Calculated properties

r²SCAN+rVV10 run on AgBaAs [P6₃/mmc, no. 194], (101̄2) face finished: surface formation energy = 0.80 J m⁻²